monoclinic HfO2 in P21/c, Hf-site P, spin magnetic moments of 0 and 1 μB in charge states +1 and 0, respectively, metastable in charge state +1 / DD-r2SCAN (remark: one charge is never the lowest (negative U); such values missed their lab check) / vertical photoionization energy (electron release from charge 0): 5.86 eV